First-principles data

Q: What does r2SCAN meta-GGA give for F at an O vacancy near the interface of SiO2 with the polar faces of 4H-SiC (in a-SiO2 2.6 Å from interface 1, the Si-face 4H-SiC(0001)/a-SiO2 interface) (remark: one site in one model; not checked against measurements)?
A: The binding energy (positive if bound) relative to interstitial F 3.2 Å into the amorphous SiO2 (Fermi level at the VBM of 4H-SiC) is 4.70 eV.